{"formula": "SnGe3O4", "sg": "Pm", "xc": "r2SCAN+rVV10", "⟨d_NN⟩ (O site, 3-fold coordination) [angstrom]": 1.983}